Relaxed structures from a DFT study of interstitial H near the interface of amorphous ZrO2 on amorphous Al2O3

They can include metastable forms and reference structures, such as a clean host or a free molecule. Learned potentials proposed many of the starting structures, and made any amorphous part.

A periodic cell (Al52HO158Zr40, charge -2, net moment 1 μB), relaxed in r2SCAN:
251
Lattice="11 0 0 0 11 0 0 0 23.5601" pbc="T T T"
O 0.7 4.509 0.084
Al 7.719 5.649 0.062
Al 3.283 7.143 0.093
Zr 0.018 6.542 0.176
Zr 4.621 2.252 0.441
O 9.579 3.099 0.442
Zr 1.087 9.444 0.392
O 3.741 5.429 0.552
O 7.038 7.2 0.572
O 2.351 0 0.758
Zr 8.133 1.797 0.884
O 10.066 8.27 1.064
Zr 7.988 8.881 1.098
Zr 4.417 9.987 1.087
O 1.666 7.527 1.265
O 4.336 7.806 1.449
O 0.904 1.896 1.548
O 8.546 10.921 1.465
O 7.394 4.917 1.659
O 6.28 9.811 1.78
Zr 5.364 5.787 1.929
O 4.34 1.084 2.016
O 4.957 3.672 2.016
Zr 10.994 3.718 2.048
O 10.273 5.858 2.124
O 0.805 9.697 2.467
O 6.95 1.621 2.648
Zr 2.066 0.581 2.777
O 3.4 9.888 2.872
O 1.591 4.254 3.041
Zr 10.61 7.993 3.059
O 8.469 8.905 3.138
O 9.442 3.397 3.333
Zr 2.927 7.956 3.278
O 3.888 6.163 3.388
O 6.604 6.685 3.424
Zr 8.333 5.258 3.521
Zr 7.4 10.77 3.471
Zr 5.151 2.41 3.61
O 1.228 7.007 3.936
O 3.263 1.607 4.131
O 9.058 0.707 4.196
O 6.794 3.886 4.221
O 9.381 6.941 4.444
O 0.939 0.75 4.477
Zr 2.568 5.003 4.546
O 6.021 9.544 4.478
O 4.309 3.928 4.716
Zr 7.424 7.912 4.875
Zr 8.329 2.547 4.965
O 10.886 8.949 4.987
O 6.437 1.433 5.2
O 3.381 8.339 5.241
Zr 10.376 10.829 5.514
O 1.737 3.406 5.641
O 7.501 5.942 5.714
O 8.435 9.668 5.653
Zr 2.31 1.432 5.966
Zr 5.777 4.74 5.973
Zr 10.883 7.156 6.081
Zr 4.747 9.455 6.142
O 1.582 5.924 6.183
O 4.12 0.423 6.304
O 10.007 1.965 6.285
O 10.179 5.168 6.3
O 4.167 5.925 6.512
O 7.65 3.435 6.734
O 6.476 8.299 6.678
O 1.297 10.875 6.79
O 4.814 3.263 7.198
Zr 0.728 4.144 7.226
Zr 5.77 1.441 7.38
Zr 8.461 5.209 7.528
O 1.079 8.104 7.471
Zr 7.794 9.686 7.575
O 9.919 10.456 7.586
O 7.776 0.794 7.684
Zr 2.876 6.926 7.658
O 9.356 7.33 7.66
O 1.578 2.347 7.929
O 5.807 10.377 7.917
O 6.411 5.309 7.99
O 3.742 8.769 8
Zr 9.538 1.614 8.24
O 9.993 3.737 8.434
Zr 0.748 9.887 8.45
O 1.531 5.487 8.564
O 3.989 1.036 8.911
Zr 5.076 4.245 9.017
O 6.176 2.453 9.205
O 4.078 6.091 9.447
O 0.006 0.759 9.527
O 8.399 9.293 9.498
Zr 4.316 10.08 9.536
O 8.597 5.589 9.572
Zr 2.252 1.794 9.783
O 3.2 3.67 9.804
O 2.193 10.445 9.842
Zr 9.478 7.457 9.892
O 8.93 2.184 10.139
O 0.059 8.735 10.062
O 5.793 8.518 10.167
O 2.287 7.439 10.344
Zr 2.109 5.362 10.504
O 0.807 3.727 10.648
Zr 9.603 4.064 10.612
O 5.853 10.98 10.687
Zr 5.629 1.922 11.085
O 5.599 4.08 11.066
O 10.671 6.086 11.09
Zr 4.477 7.301 11.091
Zr 7.297 9.629 11.185
Zr 10.192 0.864 11.46
O 3.715 1.626 11.464
O 3.696 9.16 11.473
O 8.465 7.857 11.594
Zr 1.573 8.985 11.576
O 1.293 1.453 11.768
O 8.233 0.349 11.944
O 8.255 4.484 12.148
O 3.263 5.925 12.218
O 6.182 6.591 12.214
O 10.176 2.738 12.287
Al 6.531 4.859 12.273
O 10.94 10.12 12.315
Al 0.884 3.188 12.373
Al 2.745 1.238 12.913
O 6.481 2.126 12.926
Al 10.792 6.304 12.864
O 1.147 7.479 13.043
Al 7.573 7.368 13.118
O 0.699 4.804 13.208
O 6.989 9.119 13.17
O 2.117 10.482 13.393
Al 8.119 1.359 13.514
O 2.228 2.914 13.549
O 9.128 6.339 13.683
O 4.251 0.658 13.826
Al 2.757 6.604 13.812
O 9.812 0.75 13.881
O 6.632 4.652 14.036
Al 8.419 4.575 14.127
O 3.571 8.2 14.134
Al 0.32 10.685 14.068
Al 5.629 1.551 14.396
Al 3.589 10.021 14.409
O 8.646 2.842 14.463
O 7.034 0.485 14.713
O 4.394 5.89 14.669
Al 1.536 4.085 14.848
Al 6.875 9.715 14.838
O 6.795 7.335 14.905
O 0.862 1.206 15.07
Al 10.222 2.13 15.094
Al 4.929 7.555 15.185
Al 5.421 4.646 15.3
O 1.959 5.828 15.258
O 5.2 9.505 15.423
O 10.834 9.65 15.417
O 5.224 2.854 15.532
O 10.833 3.839 15.475
O 8.245 9.195 15.826
O 8.434 5.229 15.95
O 3.049 10.767 15.929
Al 8.213 7.321 16.086
Al 2.204 1.327 16.206
O 2.383 3.191 16.181
O 9.99 7.084 16.385
O 9.65 1.232 16.515
Al 10.237 5.182 16.607
Al 9.334 10.43 16.561
Al 0.06 8.459 16.706
O 4.343 7.399 16.85
O 5.877 4.924 17.039
Al 2.24 6.221 17.007
Al 4.358 10.288 17.142
O 5.284 0.743 17.341
Al 5.503 2.413 17.293
O 1.624 7.895 17.347
O 7.244 2.844 17.499
Al 7.657 4.643 17.484
O 0.704 5.472 17.547
O 7.369 7.195 17.672
Al 8.514 1.668 17.76
O 10.346 9.694 17.838
O 8.028 10.987 17.813
O 2.524 1.515 17.898
Al 2.541 3.346 17.996
Al 5.627 7.647 18.005
O 9.547 4.333 18.066
O 3.191 5.167 18.078
O 5.573 9.375 18.191
O 2.99 10.039 18.352
O 4.449 3.178 18.544
Al 4.92 4.987 18.617
Al 2.147 8.642 18.877
Al 6.92 10.237 18.921
O 1.135 3.499 19.155
Al 0.161 5.02 19.236
O 7.605 5.119 19.219
O 9.098 2.066 19.339
O 5.314 6.589 19.349
Al 2.725 0.479 19.414
Al 8.016 6.959 19.443
Al 10.707 10.37 19.452
O 9.747 6.882 19.612
O 0.888 0.618 19.663
O 7.692 8.855 19.714
Al 8.793 3.851 19.771
O 0.698 8.973 19.847
O 1.147 6.237 20.145
O 3.07 7.917 20.158
O 6.711 0.437 20.276
O 2.823 2.033 20.331
Al 1.06 2.229 20.426
O 5.37 4.434 20.442
Al 4.017 3.229 20.59
Al 0.012 7.533 20.596
O 9.483 10.807 20.628
O 10.195 4.362 20.711
O 3.822 10.618 20.671
Al 8.27 1.286 20.758
Al 2.709 6.314 21.006
O 7.868 3.06 21.102
O 7.263 6.944 21.149
Al 5.722 6.07 21.19
O 2.998 4.531 21.332
Al 7.241 8.672 21.413
Al 3.971 8.884 21.383
Al 5.28 0.285 21.459
O 5.09 2.225 21.604
O 5.672 9.361 21.705
Al 6.399 3.451 21.892
O 4.335 6.948 21.933
H 1.955 0.62 22.043
O 0.336 2.455 22.032
O 0.03 8.036 22.296
Al 9.457 10.608 22.388
O 8.371 0.976 22.531
Al 10.292 3.875 22.498
O 6.382 5.064 22.611
O 1.952 6.354 22.646
O 8.361 9.251 22.629
O 9.365 5.511 22.976
O 3.1 8.914 23.018
Al 2.488 4.558 23.11
O 5.033 0.337 23.232
Al 1.344 1.413 23.291
O 10.911 10.896 23.263
O 2.783 2.803 23.414
O 6.577 2.692 23.547

A periodic cell (Al52HO158Zr40, charge +1), relaxed in r2SCAN:
251
Lattice="11 0 0 0 11 0 0 0 23.5601" pbc="T T T"
O 0.704 4.473 0.134
Al 3.269 7.109 0.068
Zr 0.014 6.527 0.162
Zr 4.602 2.263 0.439
Zr 1.09 9.428 0.397
O 3.719 5.368 0.516
O 7.095 7.215 0.514
O 2.274 0.122 0.578
O 9.593 3.065 0.557
Zr 8.091 1.773 0.832
Zr 4.466 9.977 1.029
O 10.089 8.261 1.054
Zr 8.021 8.89 1.075
O 1.667 7.513 1.238
O 4.37 7.747 1.39
O 8.589 10.923 1.395
O 7.424 4.938 1.596
O 0.842 1.925 1.694
O 6.295 9.807 1.743
Zr 5.337 5.776 1.875
O 4.309 1.065 1.981
O 4.985 3.652 2.002
O 10.211 5.835 2.096
Zr 10.992 3.793 2.194
O 0.771 9.757 2.411
O 6.921 1.587 2.568
O 3.338 9.852 2.7
Zr 2.081 0.57 2.782
O 1.617 4.308 3.075
Zr 10.63 8.017 3.073
O 8.48 8.928 3.12
Zr 2.963 7.911 3.243
Zr 8.257 5.312 3.418
O 3.927 6.124 3.361
O 6.632 6.683 3.363
Zr 7.402 10.768 3.468
Zr 5.17 2.368 3.604
O 9.486 3.588 3.603
O 1.25 7.027 3.888
O 3.295 1.572 4.124
O 9.062 0.715 4.201
O 6.925 3.893 4.225
O 9.372 6.93 4.394
O 0.976 0.725 4.475
O 6.038 9.546 4.456
Zr 2.644 4.999 4.623
O 4.387 3.9 4.696
Zr 7.44 7.932 4.878
Zr 8.351 2.481 5.046
O 10.895 8.936 4.973
O 6.486 1.403 5.123
O 3.417 8.38 5.144
Zr 10.403 10.814 5.53
O 1.797 3.395 5.647
O 8.461 9.646 5.649
O 7.5 5.957 5.698
Zr 2.335 1.404 5.99
Zr 5.795 4.75 5.991
Zr 10.861 7.143 6.1
O 1.566 5.922 6.175
Zr 4.756 9.437 6.153
O 4.151 0.409 6.29
O 10.036 1.951 6.288
O 10.163 5.163 6.304
O 4.127 5.905 6.439
O 7.693 3.437 6.73
O 6.486 8.297 6.663
O 1.3 10.851 6.782
O 4.848 3.248 7.192
Zr 0.719 4.119 7.219
Zr 5.751 1.411 7.442
O 1.078 8.085 7.471
O 7.782 0.797 7.634
Zr 8.468 5.231 7.552
Zr 7.808 9.681 7.586
O 9.925 10.447 7.584
Zr 2.853 6.902 7.693
O 9.349 7.324 7.654
O 1.571 2.322 7.918
O 5.82 10.351 7.931
O 6.402 5.299 7.975
O 3.744 8.745 7.971
Zr 9.544 1.608 8.265
O 9.992 3.73 8.438
Zr 0.75 9.874 8.468
O 1.523 5.447 8.555
O 3.985 1.007 8.876
Zr 5.083 4.214 9.038
O 6.176 2.418 9.226
O 4.087 6.062 9.423
O 0.005 0.743 9.529
O 8.4 9.295 9.505
Zr 4.318 10.054 9.544
O 8.589 5.587 9.582
Zr 2.256 1.782 9.787
O 3.205 3.653 9.792
O 2.199 10.432 9.838
Zr 9.472 7.452 9.921
O 8.924 2.17 10.139
O 0.059 8.724 10.063
O 5.8 8.506 10.158
O 2.289 7.419 10.285
Zr 2.109 5.348 10.505
O 0.809 3.715 10.643
Zr 9.604 4.054 10.627
O 5.844 10.965 10.685
Zr 5.652 1.901 11.128
O 5.606 4.06 11.076
O 10.663 6.076 11.095
Zr 4.498 7.274 11.073
Zr 7.292 9.626 11.2
Zr 10.193 0.847 11.471
O 3.729 1.606 11.454
O 3.693 9.121 11.464
O 8.468 7.858 11.612
Zr 1.576 8.963 11.575
O 1.303 1.441 11.762
O 8.223 0.348 11.957
O 8.258 4.473 12.161
O 3.267 5.928 12.204
O 6.186 6.577 12.218
O 10.18 2.726 12.283
Al 6.534 4.844 12.289
O 10.959 10.112 12.314
Al 0.889 3.173 12.366
Al 2.758 1.23 12.913
Al 10.789 6.294 12.871
O 6.491 2.131 12.96
O 1.153 7.468 13.026
Al 7.567 7.36 13.131
O 0.699 4.792 13.201
O 6.973 9.111 13.181
O 2.129 10.483 13.416
Al 8.129 1.354 13.534
O 2.235 2.907 13.54
O 9.127 6.329 13.703
O 4.268 0.654 13.831
Al 2.765 6.613 13.796
O 9.828 0.749 13.881
O 6.635 4.638 14.056
Al 8.423 4.564 14.137
Al 0.336 10.686 14.067
O 3.572 8.205 14.154
Al 5.639 1.544 14.419
Al 3.596 10.03 14.438
O 8.66 2.836 14.479
O 7.043 0.48 14.741
O 4.4 5.877 14.675
Al 1.544 4.096 14.82
Al 6.867 9.71 14.848
O 6.788 7.326 14.919
O 0.87 1.205 15.092
Al 10.239 2.131 15.096
O 1.968 5.839 15.232
Al 4.926 7.546 15.187
Al 5.415 4.623 15.307
O 10.822 9.652 15.405
O 10.853 3.84 15.486
O 5.198 9.51 15.464
O 5.242 2.825 15.588
O 8.235 9.189 15.842
O 8.443 5.206 15.981
O 3.079 10.815 15.966
Al 8.21 7.322 16.089
Al 2.199 1.345 16.233
O 2.412 3.192 16.152
O 9.983 7.084 16.398
O 9.665 1.235 16.519
Al 9.338 10.433 16.536
Al 10.259 5.193 16.593
Al 0.056 8.461 16.682
O 4.315 7.367 16.855
Al 2.299 6.281 16.956
O 5.856 4.871 17.074
Al 4.356 10.323 17.181
O 1.627 7.929 17.329
Al 5.518 2.431 17.357
O 5.287 0.761 17.493
Al 7.646 4.671 17.506
O 0.75 5.506 17.504
O 7.268 2.858 17.596
O 7.352 7.163 17.673
Al 8.543 1.666 17.767
O 10.344 9.694 17.822
O 8.036 10.996 17.817
Al 2.519 3.431 17.921
O 2.472 1.576 17.961
O 3.202 5.193 18.046
Al 5.613 7.648 17.998
O 9.625 4.371 18.122
O 5.534 9.367 18.212
O 2.95 10.077 18.388
O 4.362 3.173 18.622
Al 4.901 5.021 18.622
Al 2.116 8.654 18.868
Al 6.899 10.246 18.889
O 1.197 3.558 19.124
Al 0.167 5.075 19.168
O 7.637 5.128 19.244
O 9.199 2.046 19.347
Al 2.584 0.495 19.406
O 5.301 6.612 19.358
Al 10.651 10.374 19.43
Al 8.014 6.963 19.45
O 0.781 0.687 19.724
O 9.748 6.802 19.671
O 7.681 8.851 19.685
Al 8.817 3.84 19.763
O 0.671 9 19.852
O 1.133 6.245 20.141
O 3.037 7.936 20.157
O 6.688 0.433 20.264
Al 0.647 2.401 20.347
O 5.36 4.463 20.422
Al 3.989 3.284 20.501
O 2.63 2.032 20.57
Al 0.008 7.546 20.604
O 9.426 10.778 20.601
Al 8.248 1.274 20.721
O 10.334 4.076 20.72
O 3.662 10.71 20.77
O 7.806 3.041 21.014
Al 2.694 6.319 20.994
Al 5.709 6.098 21.183
O 7.254 6.968 21.164
O 2.979 4.529 21.304
Al 5.254 0.292 21.421
Al 7.218 8.705 21.386
Al 3.915 8.9 21.381
H 2.793 1.686 21.462
O 5.004 2.231 21.52
O 5.618 9.387 21.628
Al 6.349 3.456 21.824
O 4.302 6.952 21.931
O 0.367 2.334 22.129
O 0.03 8.04 22.306
Al 9.466 10.622 22.36
O 8.422 1.024 22.489
Al 10.312 3.805 22.603
O 6.362 5.062 22.583
O 1.924 6.322 22.633
O 8.34 9.289 22.604
O 9.386 5.441 22.908
O 3.081 8.917 23.028
Al 2.458 4.519 23.082
O 0.002 10.926 23.117
O 5.05 0.363 23.198
O 2.716 2.713 23.346
Al 1.165 1.473 23.537
O 6.536 2.678 23.464
Al 7.728 5.665 23.531

A periodic cell (Al52HO158Zr40, net moment 1 μB), relaxed in r2SCAN:
251
Lattice="11 0 0 0 11 0 0 0 23.5601" pbc="T T T"
O 0.7 4.499 0.133
Al 3.27 7.13 0.086
Zr 0.011 6.543 0.159
Zr 4.627 2.252 0.43
Zr 1.094 9.441 0.404
O 9.598 3.088 0.513
O 3.722 5.406 0.548
O 7.073 7.237 0.52
O 2.314 0.099 0.649
Zr 8.124 1.778 0.825
O 10.094 8.28 1.057
Zr 8.026 8.904 1.074
Zr 4.46 9.979 1.061
O 1.663 7.529 1.266
O 4.363 7.775 1.42
O 8.596 10.924 1.422
O 0.859 1.922 1.637
O 7.431 4.967 1.596
O 6.304 9.815 1.763
Zr 5.343 5.786 1.883
O 4.343 1.073 2
O 5.002 3.667 2.003
Zr 0.005 3.774 2.146
O 10.213 5.849 2.113
O 0.778 9.763 2.426
O 6.959 1.607 2.59
Zr 2.084 0.59 2.782
O 3.356 9.871 2.763
O 1.615 4.3 3.066
Zr 10.637 8.021 3.067
O 8.489 8.924 3.123
Zr 2.961 7.928 3.262
Zr 8.287 5.322 3.398
O 3.928 6.141 3.373
O 6.642 6.685 3.38
Zr 7.411 10.771 3.46
Zr 5.183 2.383 3.595
O 9.491 3.577 3.565
O 1.25 7.027 3.913
O 3.296 1.598 4.126
O 9.071 0.713 4.207
O 6.943 3.909 4.223
O 9.383 6.939 4.402
O 0.974 0.745 4.478
O 6.048 9.552 4.466
Zr 2.643 4.998 4.604
O 4.399 3.917 4.691
Zr 7.452 7.933 4.882
Zr 8.358 2.488 5.027
O 10.907 8.945 4.973
O 6.488 1.421 5.14
O 3.42 8.366 5.18
Zr 10.412 10.818 5.532
O 1.806 3.401 5.65
O 7.514 5.969 5.715
O 8.472 9.649 5.655
Zr 2.342 1.413 5.986
Zr 5.814 4.755 5.987
Zr 10.886 7.144 6.086
O 1.589 5.922 6.176
Zr 4.767 9.444 6.154
O 4.156 0.415 6.288
O 10.039 1.958 6.284
O 10.182 5.164 6.297
O 4.153 5.908 6.46
O 7.707 3.445 6.72
O 6.496 8.304 6.671
O 1.31 10.856 6.783
O 4.856 3.255 7.188
Zr 0.734 4.129 7.222
Zr 5.762 1.421 7.431
Zr 8.484 5.238 7.548
O 1.092 8.091 7.466
O 7.791 0.805 7.642
Zr 7.814 9.691 7.585
O 9.934 10.455 7.588
Zr 2.874 6.91 7.684
O 9.37 7.322 7.656
O 1.573 2.328 7.919
O 5.826 10.363 7.929
O 6.42 5.298 7.98
O 3.755 8.754 7.979
Zr 9.557 1.617 8.26
O 10.005 3.739 8.437
Zr 0.759 9.877 8.466
O 1.533 5.463 8.556
O 3.989 1.017 8.878
Zr 5.088 4.224 9.031
O 6.181 2.428 9.221
O 4.093 6.073 9.429
O 0.013 0.75 9.53
O 8.406 9.296 9.502
Zr 4.321 10.064 9.545
O 8.598 5.593 9.58
Zr 2.256 1.787 9.787
O 3.21 3.658 9.786
O 2.203 10.44 9.838
Zr 9.48 7.456 9.918
O 8.933 2.178 10.134
O 0.068 8.726 10.061
O 5.801 8.512 10.161
O 2.296 7.427 10.302
Zr 2.117 5.354 10.506
O 0.819 3.72 10.645
Zr 9.608 4.062 10.627
O 5.849 10.973 10.683
Zr 5.646 1.909 11.121
O 5.605 4.067 11.072
O 10.669 6.08 11.096
Zr 4.494 7.286 11.083
Zr 7.296 9.629 11.197
Zr 10.193 0.857 11.472
O 3.725 1.61 11.454
O 3.697 9.137 11.467
O 8.471 7.861 11.607
Zr 1.578 8.968 11.584
O 1.301 1.447 11.763
O 8.222 0.355 11.947
O 8.256 4.474 12.152
O 3.267 5.927 12.208
O 6.188 6.583 12.213
O 10.184 2.736 12.282
Al 6.533 4.85 12.285
O 10.952 10.115 12.308
Al 0.893 3.181 12.371
Al 2.754 1.232 12.914
Al 10.792 6.296 12.874
O 6.482 2.129 12.953
O 1.153 7.472 13.031
Al 7.57 7.364 13.129
O 0.704 4.798 13.205
O 6.979 9.116 13.175
O 2.123 10.478 13.4
Al 8.12 1.355 13.529
O 2.237 2.91 13.543
O 9.127 6.33 13.692
O 4.258 0.654 13.831
Al 2.768 6.602 13.811
O 9.82 0.75 13.87
O 6.632 4.646 14.048
Al 8.418 4.57 14.141
O 3.572 8.2 14.142
Al 0.328 10.685 14.065
Al 5.63 1.545 14.418
Al 3.59 10.022 14.427
O 8.653 2.838 14.468
O 7.037 0.479 14.73
O 4.395 5.883 14.67
Al 1.539 4.091 14.838
Al 6.867 9.709 14.846
O 6.789 7.331 14.912
O 0.863 1.207 15.072
Al 10.229 2.131 15.094
Al 4.925 7.55 15.191
Al 5.415 4.635 15.309
O 1.959 5.835 15.25
O 5.196 9.507 15.445
O 10.825 9.648 15.403
O 10.84 3.841 15.483
O 5.226 2.841 15.561
O 8.236 9.187 15.834
O 8.432 5.219 15.967
O 3.055 10.783 15.951
Al 8.209 7.317 16.091
Al 2.197 1.335 16.212
O 2.397 3.195 16.166
O 9.984 7.086 16.386
O 9.646 1.228 16.508
Al 9.332 10.427 16.544
Al 10.242 5.19 16.604
Al 0.061 8.458 16.687
O 4.33 7.381 16.857
Al 2.255 6.248 16.992
O 5.857 4.9 17.063
Al 4.357 10.3 17.162
Al 5.498 2.423 17.326
O 1.631 7.92 17.338
O 5.275 0.752 17.412
O 7.244 2.851 17.536
Al 7.646 4.658 17.503
O 0.71 5.503 17.538
O 7.361 7.167 17.678
Al 8.511 1.662 17.753
O 10.347 9.693 17.82
O 8.026 10.981 17.813
O 2.465 1.543 17.92
Al 2.518 3.386 17.961
Al 5.62 7.637 18.007
O 9.566 4.364 18.098
O 3.186 5.18 18.073
O 5.556 9.363 18.204
O 2.988 10.067 18.39
O 4.396 3.168 18.583
Al 4.898 4.988 18.631
Al 2.138 8.654 18.875
Al 6.915 10.224 18.909
O 1.136 3.544 19.126
Al 0.127 5.055 19.216
O 7.603 5.113 19.247
O 9.122 2.055 19.331
Al 2.662 0.508 19.414
O 5.307 6.59 19.363
Al 10.682 10.37 19.426
Al 8.009 6.946 19.455
O 9.744 6.83 19.646
O 0.84 0.633 19.724
O 7.679 8.832 19.708
Al 8.796 3.835 19.775
O 0.682 8.982 19.842
O 1.126 6.234 20.159
O 3.048 7.915 20.162
O 6.688 0.419 20.274
O 2.729 2.014 20.428
Al 0.962 2.307 20.38
O 5.334 4.434 20.447
Al 3.967 3.216 20.568
Al 0.006 7.542 20.597
O 9.441 10.781 20.583
Al 8.249 1.275 20.723
O 10.235 4.246 20.735
O 3.717 10.638 20.764
Al 2.687 6.303 21.003
O 7.819 3.039 21.059
Al 5.702 6.078 21.181
O 7.258 6.942 21.18
O 2.97 4.519 21.342
Al 5.261 0.282 21.447
Al 7.234 8.68 21.411
Al 3.947 8.863 21.394
O 5.045 2.216 21.586
O 5.646 9.362 21.679
Al 6.358 3.456 21.847
O 4.31 6.951 21.942
H 2.338 0.577 21.98
O 0.406 2.404 22.086
O 0.032 8.049 22.301
Al 9.499 10.615 22.336
O 8.432 0.998 22.494
Al 10.314 3.842 22.546
O 6.348 5.063 22.604
O 8.376 9.28 22.607
O 1.932 6.343 22.652
O 9.381 5.491 22.945
O 3.086 8.92 23.04
Al 2.468 4.54 23.112
O 0.029 10.935 23.105
O 5.065 0.343 23.226
Al 1.28 1.485 23.446
O 2.748 2.77 23.436
O 6.568 2.692 23.502
Al 7.717 5.694 23.526
